{"compound": "scandium germanide (Sc5Ge3)", "space_group": "#193", "system": "point defect Ti_Sc (8-fold site), sublattice concentration 1/20", "method": "r²SCAN", "density of states within about 0.4 eV of the Fermi energy [states/eV per atom]": 0.626}